DD-PBE0 on HSE06 geometries predicts that In on Ga's site next to Li on Ga's site in wurtzite GaN (P63mc) (charge 0, spin 1, about C1 symmetry, nucleus: Ga with 4 N at 1.92 to 1.94 Å, 1.94 Å from the atom with the most spin) has a quadrupole coupling eQVzz/h of ⁶⁹Ga of 12.8 MHz and a net spin on the atom (in its Voronoi cell) of -0.005 electrons.